Calculated properties

HSE06 hybrid DFT predicts that NbWAsP (Imm2, no. 44) has a formation energy from the elements of -0.61 eV/atom.
MACE-MPA-0 (machine-learned potential) predicts that ScCo2Sn (Fm-3m) has a formation energy from the elements of -0.41 eV/atom.
GGA-PBEsol predicts that NiCo2Al3 (P4/mmm, no. 123) has a formation energy from the elements of -0.63 eV/atom.
r2SCAN+SOC predicts that Cu3BiS4 (I-42m, no. 121) has a formation energy from the elements of -0.28 eV/atom.
GGA-PBEsol gives kesterite Ag2ZnSnTe4 a formation energy from the elements of -0.17 eV/atom.
PET-OMAD-S (machine-learned potential) predicts that ZrRuC (P-62m, no. 189) has a formation energy from the elements of -0.37 eV/atom.
DFT-LDA gives HfFe4Au (F-43m) a formation energy from the elements of -0.26 eV/atom.
PET-MAD-S 1.6 (machine-learned potential) predicts that Rb2HgSe (Fm-3m, no. 225) has a formation energy from the elements of -0.89 eV/atom.
GGA-PBEsol predicts that MgCd2Sn (P4/mmm) has a formation energy from the elements of -0.07 eV/atom.
r2SCAN+SOC gives LaPt4Al3 (R-3m, no. 166) (remark: doubtful: it includes the strain energy of another functional's geometry) a formation energy from the elements of -1.14 eV/atom.
DFT-LDA gives Ca4SeTe3 (Cmmm) (remark: doubtful: it includes the strain energy of another functional's geometry) a formation energy from the elements of -1.77 eV/atom.
r2SCAN meta-GGA predicts that Ta2Nb3W (R-3m, no. 166) has a formation energy from the elements of 0.07 eV/atom.
rSCAN gives Ag2CdI4 (P-42m, no. 111) (remark: doubtful: it includes the strain energy of another functional's geometry) a formation energy from the elements of -0.61 eV/atom.
HSE06 hybrid DFT gives ordered CGe3.5Si1.5 (P3m1, no. 156) a formation energy from the elements of 0.46 eV/atom.
rMS-RPBEl gives Hf2ZrTi3Al6 (C2/m, no. 12) a formation energy from the elements of -0.40 eV/atom.
PET-OMat-S (machine-learned potential) gives PtCu2Al (Pmm2, no. 25) a formation energy from the elements of -0.44 eV/atom.